Calculated properties

aminated monoclinic HfO2(001), with 3.8 bridging NH2 and 3.8 bridging OH per nm², etch step *Hf + *OH + HF(g) + NH3(g) → *Hf-F + H2O(g) + NH3(g) (HF turning OH into H2O, with NH3 as the proton's relay), 1.06 nm² cell | r²SCAN+rVV10 (remark: the surface is metastable, as it has a lower form) | O-Hf interatomic distance at the saddle point, longer of two bonds the reaction breaks 2.31 Å | lower bound on the imaginary frequency of the transition state 582 cm-1